Computed values

PBEsol gives monoclinic Cu8AgAu (P2/m) (on the lattice of Pt8AgAu) a density of states within about 0.2 eV of the Fermi energy of 0.316 states/eV per atom.
PBEsol gives Sr2CoAsO6 (I4/m) (remark: not the ground state) a density of states within about 0.2 eV of the Fermi energy of 0.512 states/eV per atom, a spin polarisation near the Fermi level of -83.14 % and a maximum local spin moment of 2.813 μ_B.
r2SCAN+SOC gives Hf3Si5Ge (C2) (on the lattice of Ti3Si5Ge) a density of states within about 0.2 eV of the Fermi energy of 0.306 states/eV per atom.
PBEsol predicts that rhombohedral Mg3Y4Sn (R-3m) (-0.8% uniaxial strain along [11-20]) has a density of states within about 0.2 eV of the Fermi energy of 0.773 states/eV per atom, an energy relative to the unstrained structure of 0.334 meV atom⁻¹ and a σ_uniaxial (tensile > 0) of -0.539 GPa.